alpha-quartz SiO2, hydrogen in an interstitial position complexed with a germanium-on-silicon substitution, charge 0, spin 1/2, about C1 symmetry, nucleus: O with 2 Si at 1.61 to 1.62 Å, 3.25 Å from the atom with the most spin | HSE06 (remark: this charge is never the stable one) | principal ¹⁷O hyperfine value (smallest in size): -5.51 MHz | principal ¹⁷O hyperfine value (middle in size): -5.54 MHz | principal ¹⁷O hyperfine value (largest in size): -9.64 MHz | core-polarization part of the isotropic ¹⁷O hyperfine coupling: 0.78 MHz
monoclinic HfO2 (P2_1/c), hydrogen in an interstitial position complexed with a silicon-on-hafnium substitution, charge 0, spin 1/2, about C1 symmetry, nucleus: O with 1 Si at 1.67 Å and 2 Hf at 2.13 to 2.18 Å, 1.67 Å from the atom with the most spin | HSE06 (remark: this charge is never the stable one) | principal ¹⁷O hyperfine value (smallest in size): -43.3 MHz | principal ¹⁷O hyperfine value (middle in size): -44.1 MHz | principal ¹⁷O hyperfine value (largest in size): -82.7 MHz | core-polarization part of the isotropic ¹⁷O hyperfine coupling: 9.81 MHz